{"compound": "TmCsS2", "space_group": "R-3m, No. 166", "method": "HSE06", "remark": "4f levels left out", "calculated electronic band gap [eV]": 3.02}